formula & system & theory & remark & result \\
\hline
amorphous 2:1:1 indium-gallium-zinc oxide & In atom (bonded to 6 O; 3.92 Å from the defect) at an O vacancy (charge 0; the missing O was bonded to 2 Ga and 1 Zn; nearest metals Ga at 1.4 Å, Ga at 1.5 Å, Zn at 2.1 Å, Ga at 2.8 Å and Ga at 3.7 Å) & LAK on r2SCAN geometries & such values missed their lab check, which had only other elements; a learned potential made the glass & quadrupole coupling C_Q of ¹¹⁵In 137 MHz \\
hexafluorobutadiene adsorbed on amorphous SiO2 with 4.1 OH per nm² & coverage 0.69 per nm², intact & r2SCAN+rVV10 & one small patch, and a learned potential made the glass; the surface is metastable, as it has a lower form & shortest hydrogen bond (O-H···F, from the surface's H to the acceptor) 1.93 Å; largest change in C-F bond length on adsorption 0.021 Å \\